Within r²SCAN, Si2SnGe (Cc) (remark: without LO-TO splitting) is found to have a highest zone-center phonon of 483 cm-1.

Within GGA-PBEsol, BaCaCu2P2 (P-3m1) is found to have an elastic constant C33 of 94.66 GPa, an elastic constant C44 of 44.63 GPa, a Poisson's ratio (Hill average) of 0.245, a longitudinal speed of sound in a polycrystal of 5.152 km/s, a transverse speed of sound in a polycrystal of 2.996 km/s and an elastic Debye temperature of 364.6 K.